trigonal ordered In$_{0.5}$Ga$_{0.5}$As [No. 156], 3 + 3 superlattice by DFT-PBEsol -> incompressibility 60 GPa
tetragonal ZnAs$_{2}$ [No. 98] by PET-MAD-S 1.6+D3(BJ) (machine-learned potential) -> incompressibility 52 GPa; vs experimental value: ZnAs2 (P21/c): bulk modulus = 56 GPa
triclinic ordered ZnPbP$_{0.5}$Sb$_{0.5}$Bi [No. 1] by PET-OMat-S (machine-learned potential) -> incompressibility 36 GPa
AlB2-type LuB$_{2}$ by DFT (r2SCAN) -> incompressibility 183 GPa
orthorhombic Mn$_{3}$Fe$_{3}$Co$_{2}$ [No. 25], 1 + 1 superlattice by MEAM (force field) -> incompressibility 178 GPa
cubic ordered Si$_{0.5}$Sn$_{0.5}$ [No. 216] by DFT-PBEsol -> incompressibility 62 GPa
trigonal ordered CdSe$_{0.5}$S$_{0.5}$ [No. 156], 1 + 1 superlattice by DFT-PBEsol -> incompressibility 56 GPa
CaPd2GeSi [I4mm] by MACE-MPA-0 (machine-learned potential) -> incompressibility 88 GPa
B19 TiAu by SevenNet-l3i5 (machine-learned potential) -> incompressibility 138 GPa
rhombohedral BiInAsP [No. 160], 1 + 1 superlattice by PET-OMAD-S (machine-learned potential) -> incompressibility 62 GPa
monoclinic ordered PbMgSnTe$_{1.5}$Se$_{1.5}$ [No. 7], 2 + 2 superlattice by PET-OMat-S (machine-learned potential) -> incompressibility 37 GPa
tetragonal MoPd$_{2}$ [No. 139] by EAM (force field) -> incompressibility 138 GPa
orthorhombic Mg$_{2}$Pd$_{3}$Au$_{3}$ [No. 25], 1 + 1 superlattice by PET-OMat-S (machine-learned potential) -> incompressibility 118 GPa
trigonal ordered Ta$_{0.5}$Nb$_{0.5}$Ir$_{3}$ [No. 164], 2 + 2 superlattice by PET-OMat-S (machine-learned potential) -> incompressibility 311 GPa
BaCo2GaAs [Cmme], 2 + 2 superlattice by PET-OMat-S (machine-learned potential) -> incompressibility 60 GPa
ZnCdTaN3 [Cm], 1 + 1 superlattice by PET-OMAD-S (machine-learned potential) -> incompressibility 135 GPa
trigonal ordered BiSeI$_{0.5}$Cl$_{0.5}$ [No. 156], 1 + 1 superlattice by rev-vdW-DF2 -> incompressibility 23 GPa
monoclinic CrMnAsP [No. 6], 1 + 1 superlattice by SevenNet-0 (machine-learned potential) -> incompressibility 130 GPa
tetragonal Fe$_{6}$ScAlN [No. 99], 1 + 1 superlattice by MACE-MPA-0 (machine-learned potential) (remark: doubtful: it relaxed to a cell whose proportions differ from the given one's by over 8%) -> incompressibility 154 GPa
monoclinic Pt$_{2}$Cu$_{3}$Au$_{3}$ [No. 13], 2 + 2 superlattice by EAM (force field) -> incompressibility 169 GPa
monoclinic CuPtCo$_{2}$O$_{4}$ [No. 10], 1 + 1 superlattice by SevenNet-l3i5 (machine-learned potential) -> incompressibility 94 GPa
monoclinic Al$_{2}$SeSBr$_{2}$ [No. 6] by PET-OMAD-S+D3(BJ) (machine-learned potential) -> incompressibility 30 GPa
orthorhombic Cd$_{2}$TaN$_{3}$ [No. 36] by PET-OMAD-S (machine-learned potential) -> incompressibility 129 GPa
CrMoB [P4/mbm], 1 + 1 superlattice by MACE-MPA-0 (machine-learned potential) -> incompressibility 256 GPa